DFT results

compound; symmetry; functional; mean Bader charge on strontium atoms [e]; mean Bader charge on magnesium atoms [e]; mean Bader charge on indium atoms [e]
SrMgIn₆ intermetallic; Amm2, No. 38; r²SCAN; 1.32; 1.37; -0.45